Simulation summary

compound; space group; method; polycrystalline shear modulus in the Voigt-Reuss-Hill approximation [GPa]; Hill Young's modulus EH [GPa]; VRH Poisson's ratio; polycrystalline longitudinal sound velocity [km s⁻¹]; vt (polycrystal) [km s⁻¹]; Debye temperature ΘD from the average sound velocity [K]
Li2 Pt1 Sr1; #63; PET-OMat-S (machine-learned potential); 20.10; 49.54; 0.233; 3.279; 1.935; 224.7